With LAK, we obtain for safflorite (cobalt diarsenide) [Pnnm] a density of states within about 0.2 eV of the Fermi level of 0.261 states/eV per atom.
Calculations on Re₂HgGa [P4/mmm] with optB88-vdW yield a density of states within about 0.2 eV of the Fermi level of 0.927 states/eV per atom and a mean Fermi velocity of 4.508 10⁵ m/s.